[DFT-r2SCAN] InAl₄N₅ (indium aluminum nitride) (space group Imm2, #44), biaxial ε∥ = -1%, (001) plane: E_strained − E_unstrained = 2.063 meV/atom, average of the two in-plane principal stresses (tension taken as positive) = -2.792 GPa
[r2SCAN+D3(BJ)] wolframite-type ScTaO₄ (space group P2/c, #13), uniaxially strained by +2% along [100], zero transverse strain: E_strained − E_unstrained = 4.220 meV/atom, σ (uniaxial, tension positive) = 5.810 GPa
[DFT-r2SCAN] ZnGaAlS₂O₂ (space group C2, #5), biaxial ε∥ = -2%, (001) plane: E_strained − E_unstrained = 7.467 meV/atom, average of the two in-plane principal stresses (tension taken as positive) = -3.728 GPa
[DFT-PBEsol] NaLiCdTiO₄ (space group I4̄, #82), (001) in-plane biaxial strain of +3%, no out-of-plane cell relaxation: E_strained − E_unstrained = 10.96 meV/atom, average of the two in-plane principal stresses (tension taken as positive) = 4.110 GPa
[rVV10] CuAlCOCl₄ (space group P1̄, #2), uniaxially strained by +1% along [100], zero transverse strain: E_strained − E_unstrained = 0.152 meV/atom, σ (uniaxial, tension positive) = 0.205 GPa
[DFT-PBEsol] YGaF₆ (yttrium gallium fluoride) (space group Fm3̄m, #225), biaxial ε∥ = -1%, (001) plane: E_strained − E_unstrained = 2.758 meV/atom, average of the two in-plane principal stresses (tension taken as positive) = -2.724 GPa
[DFT-r2SCAN] In₃AlP₃Sb (space group R3m, #160), [0001], [112̄0] shear strain component = +2.25%: E_strained − E_unstrained = 1.188 meV/atom, τ_shear = 0.637 GPa
[MACE-MPA-0+D3(BJ) (machine-learned potential)] CdSnSiO₅ (space group C2/c, #15), uniaxially strained by -1.6% along [001]: E_strained − E_unstrained = 1.767 meV/atom, σ (uniaxial, tension positive) = -2.891 GPa
[DFT-PBEsol] CdBeSSe (space group Pmn2₁, #31), biaxial ε∥ = +1.6%, (001) plane: E_strained − E_unstrained = 4.312 meV/atom, average of the two in-plane principal stresses (tension taken as positive) = 2.083 GPa
[DFT-PBEsol] MgZnO₂ (magnesium zinc oxide) (space group R3m, #160), biaxial ε∥ = -1.5%, (0001) plane: E_strained − E_unstrained = 4.828 meV/atom, average of the two in-plane principal stresses (tension taken as positive) = -3.862 GPa
[SevenNet-l3i5 (machine-learned potential)] MgCu₂Ga intermetallic (space group P4/mmm, #123), [100], [001] shear strain component = +2.4% (remark: doubtful: it relaxed to a cell whose proportions differ from the given one's by over 8%): E_strained − E_unstrained = 0.899 meV/atom, τ_shear = 0.843 GPa
[DFT-PBEsol] Ge2Si (space group Imm2), -1.5% uniaxial strain along [001]: E_strained − E_unstrained = 1.570 meV/atom, σ (uniaxial, tension positive) = -1.523 GPa
[r2SCAN+D3(BJ)] delta-GaSe (space group P6₃mc, #186), uniaxially strained by +2% along [11̄00]: E_strained − E_unstrained = 2.841 meV/atom, σ (uniaxial, tension positive) = 1.844 GPa
[DFT (LDA)] MgZnTe2 (space group P-4m2), -1.5% biaxial strain in the (001) plane: E_strained − E_unstrained = 2.378 meV/atom, average of the two in-plane principal stresses (tension taken as positive) = -0.861 GPa
[OFR2] Si3Ge2Sn (space group I-4m2), -2.4% uniaxial strain along [001]: E_strained − E_unstrained = 3.525 meV/atom, σ (uniaxial, tension positive) = -2.354 GPa
[DFT-PBEsol] half-Heusler ZrPtSn, uniaxially strained by -1.5% along [001]: E_strained − E_unstrained = 2.555 meV/atom, σ (uniaxial, tension positive) = -2.465 GPa
[DFT-PBEsol] ilmenite-type ZnGeO3 (space group R-3), -2.4% biaxial strain in the (0001) plane: E_strained − E_unstrained = 16.30 meV/atom, average of the two in-plane principal stresses (tension taken as positive) = -11.22 GPa
[DFT (LDA)] Ca₄AsSeSCl (space group I4̄m2, #119), uniaxially strained by -0.5% along [100]: E_strained − E_unstrained = 0.233 meV/atom, σ (uniaxial, tension positive) = -0.641 GPa
[r2SCAN+D3(BJ)] ZnN₆ (zinc nitride) (space group P2₁/c, #14), uniaxially strained by -0.75% along [010]: E_strained − E_unstrained = 0.063 meV/atom, σ (uniaxial, tension positive) = -0.134 GPa
[TM] Ga2AlP3 (space group I-4m2), +0.75% biaxial strain in the (001) plane: E_strained − E_unstrained = 0.719 meV/atom, average of the two in-plane principal stresses (tension taken as positive) = 0.917 GPa
[MACE-MPA-0 (machine-learned potential)] antiperovskite Sr₃SnO, biaxial ε∥ = +2.4%, (001) plane: E_strained − E_unstrained = 8.986 meV/atom, average of the two in-plane principal stresses (tension taken as positive) = 2.080 GPa
[rev-vdW-DF2] LaAgCdSb₂ (lanthanum silver cadmium antimonide) (space group P3m1, #156), [112̄0], [11̄00] shear strain component = +1.5%: E_strained − E_unstrained = 0.552 meV/atom, τ_shear = 0.419 GPa
[DFT-r2SCAN] Sn₄Se₃Te (space group R3̄m, #166), biaxial ε∥ = +0.75%, (0001) plane: E_strained − E_unstrained = 0.764 meV/atom, average of the two in-plane principal stresses (tension taken as positive) = 0.572 GPa
[DFT-PBEsol] BaMgAg2V2O8 (space group P-3), +2.25% uniaxial strain along [1-100]: E_strained − E_unstrained = 1.967 meV/atom, σ (uniaxial, tension positive) = 2.111 GPa
[optB88-vdW] α-SnO, uniaxially strained by -2% along [110]: E_strained − E_unstrained = 3.680 meV/atom, σ (uniaxial, tension positive) = -3.037 GPa
[DFT-r2SCAN] TiSi₃C₄ (space group P3m1, #156), uniaxially strained by +2.4% along [0001]: E_strained − E_unstrained = 8.593 meV/atom, σ (uniaxial, tension positive) = 10.44 GPa
[DFT-PBEsol] Rb₂CuAgZn₂Se₄ (space group C2/m, #12), uniaxially strained by -0.8% along [100]: E_strained − E_unstrained = 0.146 meV/atom, σ (uniaxial, tension positive) = -0.224 GPa
[PBEsol+D3(BJ)+SOC] InAl₃P₂Sb₂ (space group R3m, #160), (0001) in-plane biaxial strain of +1.5%, no out-of-plane cell relaxation: E_strained − E_unstrained = 5.482 meV/atom, average of the two in-plane principal stresses (tension taken as positive) = 2.255 GPa
[r2SCAN+D3(BJ)-ATM] thortveitite (Sc₂Si₂O₇) (space group C2/m, #12), biaxial ε∥ = -3%, (100) plane: E_strained − E_unstrained = 17.04 meV/atom, average of the two in-plane principal stresses (tension taken as positive) = -8.019 GPa
[DFT-r2SCAN] LaCoPoO6 (space group P312), +3% biaxial strain in the (0001) plane: E_strained − E_unstrained = 19.49 meV/atom, average of the two in-plane principal stresses (tension taken as positive) = 7.512 GPa
[GFN1-xTB (tight binding)] Si₂CGe (space group I4̄2d, #122), (001) in-plane biaxial strain of -2.25%, no out-of-plane cell relaxation: E_strained − E_unstrained = 15.21 meV/atom, average of the two in-plane principal stresses (tension taken as positive) = -7.056 GPa
[DFT-r2SCAN] Li₂TlAlSe₄ (lithium thallium aluminum selenide) (space group I4̄, #82), biaxial ε∥ = -2%, (001) plane: E_strained − E_unstrained = 2.371 meV/atom, average of the two in-plane principal stresses (tension taken as positive) = -0.776 GPa